DFT results

Formula, Space group, System, Theory, Remark, Result
Ge4ScBi3Te10, Pm, -0.75% equibiaxial strain in (001), r²SCAN, doubtful, strain energy 1.183 meV atom⁻¹
In2GaSb3, Pm, -1.5% [001] uniaxial strain, PBE, -, strain energy 1.504 meV atom⁻¹; axial stress under uniaxial loading (tensile positive) -0.924 GPa
HfTiSi4, Amm2, +1.2% shear strain between [010] and [100], PET-OMat-S (machine-learned potential), -, strain energy 0.765 meV atom⁻¹; τ_shear 1.301 GPa
ordered ZnS0.75Se0.25, P3m1, +1.5% equibiaxial strain in (11-20), PBEsol, -, strain energy 3.541 meV atom⁻¹; ⟨σ_∥⟩ (tension positive) 1.991 GPa
ScAg2Mg, Fm-3m, -1.2% equibiaxial strain in (110), PET-OMAD-S (machine-learned potential), -, strain energy 2.382 meV atom⁻¹; ⟨σ_∥⟩ (tension positive) -1.803 GPa
anhydrite (calcium sulfate), Cmcm, -0.5% equibiaxial strain in (100), PET-OMAD-S (machine-learned potential), -, strain energy 0.345 meV atom⁻¹; ⟨σ_∥⟩ (tension positive) -0.875 GPa
GeBiSbTe4, R3m, "ε_biax = +1.6% in the (0001) plane, all other strains zero", rVV10, -, strain energy 4.602 meV atom⁻¹; ⟨σ_∥⟩ (tension positive) 1.349 GPa
chromatite (calcium chromate), -, "ε_biax = +1.5% in the (001) plane, all other strains zero", PBE, -, strain energy 2.084 meV atom⁻¹; ⟨σ_∥⟩ (tension positive) 1.859 GPa
SmRuSi, P4/nmm, +0.8% equibiaxial strain in (001), MACE-MPA-0 (machine-learned potential), -, strain energy 1.657 meV atom⁻¹; ⟨σ_∥⟩ (tension positive) 1.644 GPa
bismuth oxyiodide, -, "nanosheet, uniaxial strain of +3% parallel to the shortest primitive vector, no Poisson relaxation", PBE, -, strain energy 6.128 meV atom⁻¹; uniaxial membrane stress (negative in compression) 2.280 N/m
MoSSe, -, "nanosheet, +4.8% in-plane biaxial strain", GFN1-xTB (tight binding), -, strain energy 43.04 meV atom⁻¹; mean in-plane 2D stress (positive = tensile) 4.161 N/m
PbSi5N8, R-3m, +1.5% equibiaxial strain in (0001), PBEsol, -, strain energy 7.931 meV atom⁻¹; ⟨σ_∥⟩ (tension positive) 8.813 GPa